Computed values

## interstitial O in a heterostructure of monoclinic HfO$_2$(010) between TiN(001) electrodes, 2.1 Å from the electrode's outer plane at interface 1, 9.4×10¹³ per cm²
LAK results
remark: one site in one model; the defect moves or rebonds away from this site; includes another atom's leaving its site
electrons donated by the defect to the electrode (Bader): -0.93
oxygen Bader charge: -1.35 e